compound, symmetry, method, ρ [g/cm3], average nearest-neighbour interatomic distance [Å], lattice constant a [Å], b lattice parameter [Å], unit-cell parameter c [Å], mean Ca-site bond distance (CN = 9) [Å]
SrCa₃V₂O₈, Amm2, r2SCAN, 4.247, 2.033, 5.289, 5.293, 12.23, 2.585